Simulation summary

Calculations on carbon diffusion along the (11-22)[1-100] symmetric tilt grain boundary in hexagonal close-packed ruthenium with r2SCAN meta-GGA (remark: this method missed its lab check) yield an energy of the segregated solute minus that at its most stable site in bulk Ru of -0.87 eV.